SnGe$_4$Si (Imm2) (at 4.5 GPa) was studied in QSGW, where its computed E$_g$ equals 0.86 eV.
Within r2SCAN meta-GGA, In$_3$Ga$_3$P$_4$Sb$_2$ (P3m1) (+3% shear strain between [11-20] and [1-100]) is found to have a computed E$_g$ of 0.00 eV.
Within HISS, Sc$_6$Bi$_2$SbS$_3$ (C2/m) (-1.6% uniaxial strain along [010]) is found to have a computed E$_g$ of 0.00 eV.
Within PET-OMAD-S (machine-learned potential), BaPb2Te3 (P-3m1) is found to have a C$_{44}$ of 34.84 GPa, a ν (Hill average) of 0.275, a speed of sound (longitudinal, polycrystalline) of 2.972 km/s, a v$_t$ (polycrystal) of 1.654 km/s and an elastic Debye temperature θ$_D$ of 165.7 K.
SnGe$_2$SiO$_8$ (P2/m) was studied in MACE-MPA-0 (machine-learned potential), where its lowest zone-center optical phonon frequency (negative if imaginary) equals 143.2 1/cm.
Sn$_4$HgSeTe$_4$ (R3m) was studied in SevenNet-0 (machine-learned potential), where its E$_{form}$ equals -0.29 eV per atom.
Within r²SCAN+D3(BJ), Li$_2$RhO$_2$F (P$\bar{3}$m1) is found to have a lowest zone-center optical phonon frequency (negative if imaginary) of 127.4 1/cm, a mean electronic dielectric constant ε$_∞$ of 4.667, a directionally averaged long-wavelength refractive index of 2.160 and a linear birefringence (e-ray index minus o-ray index) of -0.644.
HfTiTe6 (Pm) was studied in r2SCAN meta-GGA (remark: doubtful: it includes the strain energy of another functional's geometry), where its E$_{form}$ equals -0.63 eV per atom.
Within SevenNet-l3i5 (machine-learned potential), Cu$_3$Rh$_2$Pt (P3m1) is found to have a bulk modulus of 198 GPa.
Within r²SCAN+rVV10, MnPt$_5$ (Cmmm) (+2% biaxial strain in the (010) plane, other dimensions held) is found to have a computed E$_g$ of 0.00 eV.
CuSe (Pmmn) (on the lattice of CuTe) was studied in r²SCAN+D3(BJ) (remark: doubtful), where its Fermi-surface average of v$_F$ equals 4.214 10⁵ m/s.
LaAsO3 (R3m) was studied in DFT (PBEsol), where its E$_{form}$ equals -2.37 eV per atom.
CsNaMg$_2$As$_2$ (P4mm) was studied in DFT-LDA, where its E$_{form}$ equals -0.66 eV per atom.
InSe (Pnnm) (on the lattice of InS) was studied in DFT (PBEsol), where its computed E$_g$ equals 0.00 eV. Experimentally, unstrained InSe (hexagonal) has a band gap of 1.32 eV (30 K).
Within DFT-LDA, SnGe$_5$N$_8$ (F$\bar{4}$3m) is found to have an E$_{form}$ of -0.33 eV per atom.
PdCu$_4$ (I4/m) (+2.25% uniaxial strain along [001], other dimensions held) was studied in HSE06 hybrid DFT, where its computed E$_g$ equals 0.00 eV.
Within GFN1-xTB (tight binding), Pb4HgSe2Te3 (R3m) is found to have a V/N of 27.8 Å3/atom.
Ca2AuCu3 (Cm) was studied in r2SCAN meta-GGA, where its computed E$_g$ equals 0.00 eV.
FePtPdNi5 (P4/mmm) was studied in r2SCAN meta-GGA (remark: without LO-TO splitting), where its highest Γ-point phonon frequency equals 286 1/cm.
Within HISS, MgBeZn$_2$Te$_4$ (R3m) is found to have a computed minimum direct band gap of 3.034 eV.
Within r²SCAN+SOC, NbPt$_6$Sn (P4/mmm) is found to have an E$_{form}$ of -0.49 eV per atom.
Within HSE06 hybrid DFT, C15 YIr$_2$ is found to have a computed E$_g$ of 0.00 eV. In the lab, it shows a band gap of 0 eV (a metal, no gap).
antiperovskite Co$_3$InN was studied in PET-OMat-S (machine-learned potential) (remark: without LO-TO splitting), where its highest Γ-point phonon frequency equals 516 1/cm.
Within HSE06 hybrid DFT, BiSbGeO5 (Cm) (+1.6% uniaxial strain along [001]) is found to have a V/N of 14.9 Å3/atom.